| Compound | Space group | Functional | Result |
|---|---|---|---|
| SnAu2BaSe4 | I222, #23 | HSE06 | calculated smallest valence-to-conduction band separation at the same k-point 1.46 eV; calculated energy gap including spin-orbit interaction 1.39 eV |
| Sn2TeI2 | R-3m, #166 | HSE06 | calculated smallest valence-to-conduction band separation at the same k-point 1.27 eV; calculated energy gap including spin-orbit interaction 1.07 eV |
| TiNbV2O9Cl | P4/n | r²SCAN+U+rVV10 | calculated smallest valence-to-conduction band separation at the same k-point 2.21 eV |
| BaCsH3 | Pnma, #62 | HSE06 | calculated smallest valence-to-conduction band separation at the same k-point 3.22 eV |